Calculated properties

[HSE06 on r2SCAN geometries] gallium arsenide [F-43m, cubic], B substituting for Ga at the As core of the Lomer edge dislocation, Burgers vector 1/2⟨110⟩, line along ⟨110⟩, glide plane (001), core structure: 5/7 ring, one defect per 16.0 Å of line (remark: the same calculation in r2SCAN missed its lab check in Si; the crystal between the cell's cores is strongly sheared): dislocation binding energy for a Fermi level 0.28 eV above the valence band maximum, positive if attractive = 1.02 eV, dislocation binding energy for a Fermi level 0.69 eV above the valence band maximum, positive if attractive = 1.02 eV